Calculated properties

DFT-r2SCAN gives an O atom (bonded to 1 In, 1 Ga and 1 Zn; 2.72 Å from the defect) at an O vacancy holding two H (charge 0; as two H on metals; the missing O was bonded to 1 In, 1 Ga and 1 Zn; nearest metals Ga at 2.2 Å, Zn at 2.2 Å, In at 2.3 Å, Zn at 3.3 Å and Zn at 3.5 Å) in amorphous In-Ga-Zn oxide (In:Ga:Zn = 1:3:6) (remark: not checked against measurements; a learned potential made the glass; with the core hole its sign may differ) an O 1s binding energy shift without final-state effects, relative to the O average in the defect-free film of -0.69 eV and an initial-state O 1s core-level binding energy shift relative to the same atom in the defect-free structure of -0.02 eV.